{"compound": "cubic ZnSe(110) deposited on orthorhombic Ge2ON2(110)", "method": "r2SCAN+rVV10", "work of separation [J/m²]": 0.597, "shortest distance across [Å]": 1.96, "interface dipole [eV]": -0.673}
{"compound": "Cmcm MgTi2O5(001) on P21/m V2O5(001)", "method": "r2SCAN+rVV10", "work of separation [J/m²]": 0.351, "shortest distance across [Å]": 2.13, "interface dipole [eV]": -1.64}
{"compound": "cubic SrS(100) deposited on orthorhombic SrH2(011)", "method": "r2SCAN+rVV10", "work of separation [J/m²]": 0.617, "shortest distance across [Å]": 2.48, "interface dipole [eV]": -0.125}
{"compound": "monoclinic Co2Al9(001) deposited on tetragonal GeO2(100)", "method": "r2SCAN+rVV10", "remark": "this method failed a lab check: work of separation", "work of separation [J/m²]": 2.06}